Simulation summary

Within HSE06, bismuth replacing tellurium (Bi_Te) (site 3 of 3) in Ag2 Ba1 S1 Si1 Te3 [P1] (8.33% Bi doping) is found to have a calculated energy separation between the highest filled and lowest empty states of 0.497 eV, a cell spin magnetic moment of 1 Bohr magnetons and a max. atomic spin moment ms of 0.288 Bohr magnetons.

Within HSE06, the neutral phosphorus vacancy (V_P) (site 2 of 3) in Ga8 P5 Sb3 [R3] (32-atom supercell) is found to have a calculated energy separation between the highest filled and lowest empty states of 0.000 eV.

Within HSE06, rhodium replacing silver (Rh_Ag) in orthorhombic silver aluminium oxide (1 in every 8 substituted) is found to have a calculated energy separation between the highest filled and lowest empty states of 1.007 eV, a cell spin magnetic moment of 2 Bohr magnetons and a max. atomic spin moment ms of 1.697 Bohr magnetons.

Within r2SCAN, a neutral aluminum antisite on the antimony site (Al_Sb) (site 7 of 7) in Al1 As1 Ga7 Sb7 [R3m] (48-atom supercell) (remark: doubtful: the moment doesn't fit the electron count, so bands are partly filled on this k-mesh) is found to have a calculated energy separation between the highest filled and lowest empty states of 0.000 eV.

Bismuth replacing tin (Bi_Sn) (site 1 of 2) in S8 Sn3 Ti1 [C2/m] (1 in every 6 substituted) was studied in HSE06, where its calculated energy separation between the highest filled and lowest empty states equals 0.000 eV.

Within SOGGA11, ruthenium replacing niobium (Ru_Nb) in diniobium pentoxide [P-1] (1 in every 8 substituted) is found to have a calculated energy separation between the highest filled and lowest empty states of 0.054 eV.

Neutral interstitial niobium (Nb_i) in Ba1 Li2 Nb2 O7 [I4/mmm] (24-atom supercell) was studied in DD-RSH-CAM, where its calculated energy separation between the highest filled and lowest empty states equals 0.000 eV.

Within r2SCAN, Ag2 Ge1 Hg1 Se2 Te2 [C2] is found to have a calculated energy separation between the highest filled and lowest empty states of 0.119 eV.

Within optPBE-vdW, a neutral Te vacancy (4-fold site) in RuFeTe4 [P2/m] (24-atom cell) is found to have a calculated energy separation between the highest filled and lowest empty states of 0.000 eV.

Neutral interstitial germanium (Ge_i) in F8 Ge2 V1 [C2/m] (33-atom supercell) was studied in DD-RSH-CAM, where its calculated energy separation between the highest filled and lowest empty states equals 3.789 eV, its cell spin magnetic moment equals 5 Bohr magnetons and its max. atomic spin moment ms equals 1.636 Bohr magnetons.

Within r2SCAN, a neutral Cu interstitial in In4Ga3N7 [R3m] (42-atom cell) is found to have a calculated energy separation between the highest filled and lowest empty states of 0.000 eV.

A neutral Te-on-S antisite (next to 2 Cd and 2 Hg) in CdHgSTe [Pm] (24-atom cell) was studied in rev-vdW-DF2, where its calculated energy separation between the highest filled and lowest empty states equals 0.000 eV.

Zinc replacing lead (Zn_Pb) in pyrite-type plumbic oxide [Pa-3] (1 in every 8 substituted) was studied in HSE06 (remark: doubtful: the moment doesn't fit the electron count, so bands are partly filled on this k-mesh), where its calculated energy separation between the highest filled and lowest empty states equals 0.000 eV, its cell spin magnetic moment equals 2.25 Bohr magnetons and its max. atomic spin moment ms equals 0.360 Bohr magnetons.

Within r2SCAN, oxygen replacing fluorine (O_F) (site 1 of 3) in F5 V1 Zn1 [C2/c] (10% O doping) is found to have a calculated energy separation between the highest filled and lowest empty states of 1.048 eV.

Within DD-r2SCANH, Au substituting for Hg in LiHg2TlS4 [I-42m] (1 in 8) is found to have a calculated energy separation between the highest filled and lowest empty states of 0.000 eV and a max. atomic spin moment ms of 0.251 Bohr magnetons.

Antimony replacing tungsten (Sb_W) (next to 6 Se) in Mo1 Se3 Te5 W3 [P3m1] (1 in every 9 substituted) was studied in HSE06, where its calculated energy separation between the highest filled and lowest empty states equals 0.000 eV.